compound & system & theory & remark & result \\
\hline
reaction Rh(CH2CHCHCH2)(Cp)* + O* → Rh(cyclo[CCHCHCHCH])(CH2CHCHCH2)* + OH* on Rh(111) precovered with 10.2 O per nm² & A = 1.57 nm² & harmonic transition-state theory on RPBE//rev-vdW-DF2 & an adsorbate's ring lies on the surface, and has nearly left its metal; the barrier may be too high, as the path starts above the reactants' lowest state; may be too fast, as any rise to the separated fragments isn't counted & log10 of the forward rate constant in s⁻¹ (200 °C, per site at unit coverages) 10.4; log10 of the forward rate constant in s⁻¹ (300 °C, per site at unit coverages) 11.1; log10 of the forward rate constant in s⁻¹ (400 °C, per site at unit coverages) 11.5 \\
HCOOH* → CHOH* + O* on Ru(10-15) precovered with 8.9 O/nm² & A = 1.35 nm² & harmonic transition-state theory on rev-vdW-DF2 & this method missed its lab check on clean surfaces' barriers; the barrier may be too high, as the path starts above the reactants' lowest state; the layer rearranges into a higher form than its reference, and a lower one may exist; the search may have missed a lower arrangement of the layer & log10 of the forward rate constant in s⁻¹ (200 °C) -4.0; log10 of the forward rate constant in s⁻¹ (300 °C) -1.2; log10 of the forward rate constant in s⁻¹ (400 °C) 0.8; log10 of the reaction probability per collision from the gas (300 °C, if the layer doesn't block it) -10.1 \\
elementary step H$_{2}$O* → OH* + H* over Mo(321) in the presence of 1.2 adsorbed PhEt molecules per nm² & 1.67 nm² cell, PhEt: ethylbenzene & harmonic transition-state theory on RPBE//rev-vdW-DF2 & - & log10 of the forward rate constant in s⁻¹ (200 °C) 7.6; log10 of the forward rate constant in s⁻¹ (300 °C) 8.6; log10 of the forward rate constant in s⁻¹ (400 °C) 9.2; log10 of the backward rate constant in s⁻¹ (300 °C, per site at unit coverages) -6.8 \\
the reaction H2O* → OH* + H* on Ir(111) precovered with 1.9 (MeCp) per nm² & 1.61 nm² cell & harmonic transition-state theory on rev-vdW-DF2 & this method missed its lab check on clean surfaces' barriers & log10 of the forward rate constant in s⁻¹ (200 °C) 5.2; log10 of the forward rate constant in s⁻¹ (300 °C) 6.2; log10 of the forward rate constant in s⁻¹ (400 °C) 6.9; log10 of the backward rate constant in s⁻¹ (300 °C, per site at unit coverages) 8.0 \\
Co–acac bond scission Co(acac)* → Co* + acac* on the Co/Si-terminated (110) surface of CoSi$_{2}$ & acac: acetylacetonate & harmonic transition-state theory on optB88-vdW//rev-vdW-DF2 & the same calculation in rev-vdW-DF2 missed its lab check on barriers; the barrier may be too low, as DFT didn't follow the whole path & log10 of the forward rate constant in s⁻¹ (200 °C) 6.0; log10 of the forward rate constant in s⁻¹ (300 °C) 7.1; log10 of the forward rate constant in s⁻¹ (400 °C) 7.9; log10 of the backward rate constant in s⁻¹ (300 °C, per site at unit coverages) 1.0 \\